DFT results

An O atom (bonded to Ru) of intact adsorbed RuO4 on clean (111) surface of copper (coverage 1.14 × 10¹⁴ cm⁻²) was studied in r2SCAN ΔSCF on r2SCAN+rVV10 geometries (remark: not checked against measurements), where its O 1s XPS shift due to initial-state effects, relative to Ru-bound O in RuO4 vapor, after adding the work function of the surface without adsorbate equals -1.64 eV.

Within r2SCAN ΔSCF on r2SCAN+rVV10 geometries, an O atom (in Cl2HMoO; bonded to Mo) of reacted MoO2Cl2 (split into Cl2HMoO (with H from the slab, on Ge) and O (on Si)) on (2×1)-reconstructed Si0.5Ge0.5(100) with each dimer atom capped by a single H (coverage 0.82 × 10¹⁴ cm⁻²) (remark: not checked against measurements; one random arrangement of the alloy; other products may be lower) is found to have a ΔBE_initial(O 1s) vs. O bonded to Mo in MoO2Cl2(g) of 0.07 eV.

An O atom (bonded to O and Al of the surface; accepting an H bond from O) of adsorbed atomic O on a-Al2O3 functionalized with OH at 7.2 groups/nm² (coverage 0.90 × 10¹⁴ cm⁻²) was studied in r2SCAN ΔSCF on r2SCAN+rVV10 geometries (remark: one small patch, and a learned potential made the glass; the surface is metastable, as it has a lower form; at best metastable, as a reacted form is lower; a bond of the surface opens), where its initial-state component of the O 1s binding energy shift with respect to the substrate line equals 1.74 eV.

An O atom (bonded to H and C; donating an H bond to O) of intact adsorbed CF3COOH on dried amorphous SiO2, with strained, exposed Si and 1.4 free OH per nm² (coverage 0.69 per nm²) was studied in r2SCAN ΔSCF on r2SCAN+rVV10 geometries (remark: its lab check passed, but had no case like this; one small patch, and a learned potential made the glass; the surface is metastable, as it has a lower form; at best metastable, as a reacted form is lower), where its initial-state component of the O 1s binding energy shift with respect to the substrate line equals 2.84 eV.